Simulation summary

[DFT (r2SCAN)] V₃W₅ intermetallic (space group Im3̄m), -1.5% (110) biaxial strain: density = 15.22 g/cm³, mean distance to the nearest neighbour = 2.640 Å, shortest distance from W to its first shell of neighbours = 2.640 Å, longest distance from W to its first shell of neighbours = 2.697 Å, strain normal to the (110) plane = 1.635 %